Crystal & Space group & Theory & Magnetic moment per atom [Bohr magnetons per atom] \\
\hline
ScAgTl2Cl6 & C2/m & r2SCAN+rVV10 & 0.00 \\